First-principles data

MS-PBEl gives CrPt5 (Cmmm) (remark: doubtful: it includes the strain energy of another functional's geometry) a formation energy per atom of -0.23 eV atom⁻¹. DFT (PBEsol) predicts that hexagonal Ca<sub>2</sub>Pd<sub>3</sub>Sb (P6<sub>3</sub>/mmc) has a formation energy per atom of -0.80 eV atom⁻¹. MACE-MPA-0 (machine-learned potential) predicts that tetragonal LaPt<sub>4</sub>Au<sub>8</sub> (I4/mmm) has a formation energy per atom of -0.28 eV atom⁻¹. HSE06 hybrid DFT gives tetragonal Mg<sub>6</sub>CuZn (I4/mmm) (remark: doubtful: it includes the strain energy of another functional's geometry) a formation energy per atom of -0.02 eV atom⁻¹. TM predicts that MgLaNi2Ga2 (P-3m1) (remark: doubtful: it includes the strain energy of another functional's geometry) has a formation energy per atom of -0.47 eV atom⁻¹. HSE06 hybrid DFT gives Nb3Ga2C (P4132) (remark: doubtful: it includes the strain energy of another functional's geometry) a formation energy per atom of -0.58 eV atom⁻¹. HSE06 hybrid DFT gives monoclinic Y<sub>2</sub>Cu<sub>3</sub>Al<sub>2</sub> (C2/m) a formation energy per atom of -0.38 eV atom⁻¹. N12 gives monoclinic RbNa<sub>4</sub>I<sub>5</sub> (C2/m) (remark: doubtful: it includes the strain energy of another functional's geometry) a formation energy per atom of -1.22 eV atom⁻¹. r2SCAN meta-GGA predicts that trigonal Pt<sub>9</sub>Li<sub>2</sub>Ag (P-3m1) has a formation energy per atom of -0.30 eV atom⁻¹. DFT (PBEsol) predicts that orthorhombic LaCuO<sub>3</sub> (Ama2) has a formation energy per atom of -2.08 eV atom⁻¹. HSE06 hybrid DFT gives triclinic Al<sub>3</sub>Ga<sub>3</sub>P<sub>5</sub>As (P1) a formation energy per atom of -0.61 eV atom⁻¹. r2SCAN meta-GGA gives orthorhombic VCoGe (Pnma) a formation energy per atom of -0.25 eV atom⁻¹. DFT (PBEsol) predicts that Pd2Co2Ni2Si2Ge (Pm) has a formation energy per atom of -0.50 eV atom⁻¹. r2SCAN meta-GGA gives monoclinic Pb<sub>3</sub>GeO<sub>8</sub> (P2) a formation energy per atom of -1.16 eV atom⁻¹. optB88-vdW gives monoclinic RbTlIn<sub>2</sub>I<sub>4</sub> (P2/m) a formation energy per atom of -1.12 eV atom⁻¹. r2SCAN meta-GGA predicts that tetragonal Co<sub>4</sub>NiAl<sub>5</sub> (P4/mmm) has a formation energy per atom of -0.56 eV atom⁻¹. rev-vdW-DF2 predicts that tetragonal PbSn<sub>4</sub>STe<sub>4</sub> (I4/mmm) has a formation energy per atom of -0.36 eV atom⁻¹. DFT-LDA predicts that tetragonal RuIrCuAl (P4mm) (remark: doubtful: it includes the strain energy of another functional's geometry) has a formation energy per atom of -0.18 eV atom⁻¹. DFT (PBEsol) gives orthorhombic La<sub>2</sub>GaAl<sub>5</sub> (Amm2) a formation energy per atom of -0.48 eV atom⁻¹. r2SCAN meta-GGA gives Cu2Bi2HfO4SeS (Cmcm) a formation energy per atom of -1.56 eV atom⁻¹. WC predicts that orthorhombic Mg<sub>2</sub>ZnSi (Amm2) (remark: doubtful: it includes the strain energy of another functional's geometry) has a formation energy per atom of -0.06 eV atom⁻¹. r2SCAN meta-GGA predicts that rhombohedral Pb<sub>4</sub>SnSeTe<sub>4</sub> (R-3m) has a formation energy per atom of -0.49 eV atom⁻¹. r2SCAN meta-GGA gives orthorhombic TiV<sub>2</sub>Ta<sub>3</sub>Ge<sub>3</sub> (Amm2) a formation energy per atom of -0.44 eV atom⁻¹. r2SCAN+D3(BJ) gives rhombohedral Zr<sub>3</sub>TiTe<sub>8</sub> (R-3m) a formation energy per atom of -0.98 eV atom⁻¹. r2SCAN meta-GGA gives orthorhombic Ta<sub>6</sub>CN<sub>5</sub> (Amm2) a formation energy per atom of -1.23 eV atom⁻¹. HSE06 hybrid DFT gives orthorhombic Sr<sub>2</sub>Bi<sub>3</sub> (Immm) (remark: doubtful: it includes the strain energy of another functional's geometry) a formation energy per atom of -0.78 eV atom⁻¹. r2SCAN meta-GGA predicts that orthorhombic Cu<sub>2</sub>ZnSiS<sub>2</sub>Te<sub>2</sub> (Fmm2) has a formation energy per atom of -0.39 eV atom⁻¹. r2SCAN+rVV10 gives orthorhombic Ti<sub>3</sub>Al (Pmmn) (remark: doubtful: it includes the strain energy of another functional's geometry) a formation energy per atom of -0.29 eV atom⁻¹. Measurements on Ti3Al (P63/mmc) find a formation enthalpy of -23.5 kcal/mol (298 K). r2SCAN+SOC gives ScZrAl (I4mm) (remark: doubtful: it includes the strain energy of another functional's geometry) a formation energy per atom of -0.34 eV atom⁻¹. vdW-DF3-opt1 gives Cu2GeSTe2 (Imm2) (remark: doubtful: it includes the strain energy of another functional's geometry) a formation energy per atom of -0.13 eV atom⁻¹. HSE06 hybrid DFT gives rhombohedral TiTaZnC (R3m) (remark: doubtful: it includes the strain energy of another functional's geometry) a formation energy per atom of -0.56 eV atom⁻¹. OFR2 gives tetragonal Ta<sub>2</sub>NbO<sub>6</sub> (P4<sub>2</sub>/mnm) (remark: doubtful: it includes the strain energy of another functional's geometry) a formation energy per atom of -2.69 eV atom⁻¹.